crystal & space group & theory & result \\
\hline
Y$_{6}$Fe$_{2}$Sn & Immm & r²SCAN & nearest neighbours (Fe–Fe) 2.20 Å; nearest neighbours (Y–Fe) 2.86 Å; nearest neighbours (Y–Sn) 3.13 Å \\
NiPdPtZn & I-4m2 & r²SCAN & nearest neighbours (Ni–Pd) 2.63 Å; nearest neighbours (Ni–Pt) 2.63 Å; nearest neighbours (Pd–Zn) 2.63 Å \\
C$_{16}$H$_{12}$Br$_{2}$CuN$_{2}$O$_{2}$ & P$\bar{1}$ & r²SCAN+rVV10 & nearest neighbours (H–C) 1.08 Å; nearest neighbours (N–C) 1.28 Å; nearest neighbours (C–O) 1.30 Å; nearest neighbours (C–C) 1.37 Å; nearest neighbours (C–Br) 1.90 Å; nearest neighbours (Cu–O) 1.91 Å \\
PtRh$_{2}$Te$_{2}$ & Ibam & r²SCAN & nearest neighbours (Rh–Te) 2.52 Å; nearest neighbours (Pt–Pt) 2.65 Å \\
AuZnGa4 & P222 & r²SCAN & nearest neighbours (Zn–Ga) 2.51 Å; nearest neighbours (Ga–Ga) 2.65 Å; nearest neighbours (Au–Ga) 2.69 Å \\
Ca$_{3}$Au$_{9}$Si$_{2}$ & Pnnm & r²SCAN & nearest neighbours (Au–Si) 2.39 Å; nearest neighbours (Au–Au) 2.79 Å; nearest neighbours (Ca–Au) 3.04 Å \\
LaZn$_{3}$ & Pmmn & r²SCAN & nearest neighbours (Zn–Zn) 2.58 Å; nearest neighbours (La–Zn) 3.22 Å \\
Cr$_{3}$GaC & Cmcm & r²SCAN & nearest neighbours (Cr–C) 1.96 Å; nearest neighbours (Cr–Ga) 2.57 Å \\
ZnC4N4H2S6 & Pbcn & r²SCAN+rVV10 & nearest neighbours (N–H) 1.02 Å; nearest neighbours (C–N) 1.31 Å; nearest neighbours (C–S) 1.70 Å; nearest neighbours (Zn–S) 2.32 Å \\
Sc$_{6}$PS$_{5}$ & C2/m & r²SCAN & nearest neighbours (Sc–P) 2.54 Å; nearest neighbours (Sc–S) 2.61 Å \\
MgPdCuIn & F$\bar{4}$3m & r²SCAN & nearest neighbours (Mg–Cu) 2.76 Å; nearest neighbours (Mg–Pd) 2.76 Å; nearest neighbours (Pd–In) 2.76 Å \\
Sc$_{2}$Pd$_{4}$Sn$_{3}$ & P$\bar{3}$m1 & r²SCAN & nearest neighbours (Pd–Sn) 2.69 Å; nearest neighbours (Sc–Pd) 2.75 Å \\
Hf$_{6}$RuSb$_{2}$ & P$\bar{6}$2m & r²SCAN & nearest neighbours (Hf–Ru) 2.64 Å; nearest neighbours (Hf–Sb) 2.98 Å \\
BaEuAl$_{4}$O$_{8}$ & Imm2 & r²SCAN & nearest neighbours (Al–O) 1.75 Å; nearest neighbours (Eu–O) 2.54 Å; nearest neighbours (Ba–O) 2.79 Å \\
Y$_{7}$Co$_{6}$Sn$_{23}$ & P$\bar{3}$m1 & r²SCAN & nearest neighbours (Co–Sn) 2.56 Å; nearest neighbours (Sn–Sn) 2.89 Å; nearest neighbours (Y–Sn) 3.08 Å \\
Zr2Ni2Ga & P4/mbm & r²SCAN & nearest neighbours (Ni–Ni) 2.47 Å; nearest neighbours (Zr–Ni) 2.57 Å; nearest neighbours (Ni–Ga) 2.75 Å \\
BaAgZnAs$_{2}$ & I$\bar{4}$m2 & r²SCAN & nearest neighbours (Ag–As) 2.63 Å; nearest neighbours (Zn–As) 2.63 Å; nearest neighbours (Ba–As) 3.45 Å \\
Ba$_{3}$Mg$_{3}$Al$_{8}$ & Immm & r²SCAN & nearest neighbours (Al–Al) 2.75 Å; nearest neighbours (Mg–Al) 2.91 Å; nearest neighbours (Mg–Mg) 3.20 Å; nearest neighbours (Ba–Al) 3.41 Å \\
La$_{4}$ZnGeO & Cmcm & r²SCAN & nearest neighbours (La–O) 2.43 Å; nearest neighbours (La–Ge) 3.01 Å; nearest neighbours (La–Zn) 3.04 Å \\
Mn$_{3}$Cr$_{2}$Sb(PO$_{4}$)$_{6}$ & P1 & r²SCAN+U & nearest neighbours (P–O) 1.48 Å; nearest neighbours (Mn–O) 1.90 Å; nearest neighbours (Sb–O) 1.92 Å; nearest neighbours (Cr–O) 1.97 Å \\
Zr$_{2}$Mn$_{3}$Ru & Cmcm & r²SCAN & nearest neighbours (Mn–Mn) 2.52 Å; nearest neighbours (Mn–Ru) 2.60 Å; nearest neighbours (Zr–Ru) 2.99 Å \\
silicon(IV) oxide & C222$_{1}$ & r²SCAN & nearest neighbours (Si–O) 1.60 Å \\
Sr$_{8}$Pd$_{5}$Au & I$\bar{4}$ & r²SCAN & nearest neighbours (Sr–Pd) 3.05 Å; nearest neighbours (Sr–Au) 3.13 Å \\
La$_{4}$Hf$_{3}$O$_{12}$ & P$\bar{1}$ & r²SCAN & nearest neighbours (Hf–O) 2.07 Å; nearest neighbours (La–O) 2.30 Å \\